First-principles data

With HSE, we obtain for the Na_K defect in K2SiP2 (Ibam) (1-in-12 replacement) a calculated widest gap near the Fermi level of 1.929 eV and a calculated gap between filled and empty levels of 1.929 eV.
Calculations on the Mn_Cu defect in stannite SnHgCu2Se4 (I-42m) (1-in-8 replacement) with optPBE-vdW (remark: doubtful: the moment doesn't fit the electron count, so bands are partly filled on this k-mesh) yield a net spin moment of the cell of 4.37 μB and a largest spin moment on one atom of 4.093 μB.
With r²SCAN, we obtain for the SnIn4Te5 (001) surface (I4/mmm) (15.5 Å thin film) a mean distance to the nearest neighbour of 3.092 Å, a distance between the film's outermost nuclei of 12.99 Å and a shortest distance between two atoms of 3.020 Å.
With GGA-PBEsol, we obtain for a (010) thin film of AlZnZr2 (approximately 8 Å thick, indexed in the ordered unit cell, with Sn on the outermost Al sites) a density of states within about 0.2 eV of the Fermi level of 1.200 states/eV per atom.
Calculations on the PdBaO3 (010) surface (C2/m) (8.4 Å thin film) with HISS yield an ionization energy of 6.89 eV.
As measured, CdTe (F-43m) has an ionisation energy of 5.9 eV (sum of gap and electron affinity). With TPSS, we obtain for the (001) surface of CdTe (Pnma) (11.5 Å film) an ionization energy of 5.40 eV.
Calculations on the La2NBi (100) surface (P4/nmm) (9.5 Å thin film) with GGA-PBEsol yield an electron affinity of 2.50 eV.
With r²SCAN, we obtain for the neutral V_Zn defect (site 1 of 3) in Zn3Cd2MgSe6 (P3m1) (relative to the pure elements, supercell of 36 atoms) a formation energy of 3.80 eV.
With r2SCAN+SOC, we obtain for the (100) surface of Rh2In2Sn (P4/mbm) (7.1 Å film) a density of states within about 0.2 eV of the Fermi level of 0.626 states/eV per atom.
Calculations on the ordered Mg2.5Zn0.5Ag2 (101) surface (P4/mmm) (9.8 Å thin film) with r²SCAN yield a surface energy of 1.11 J/m2.
With mBEEF, we obtain for the (100) surface of CdHg2SeO6 (P-1) (11.9 Å film) (remark: doubtful: it includes the strain energy of another functional's geometry) a surface energy of 0.65 J/m2.
Calculations on Zn2Cu2Mg3P4 (P-3m1) with r2SCAN+SOC yield a density of states within about 0.4 eV of the Fermi level of 0.049 states/eV per atom.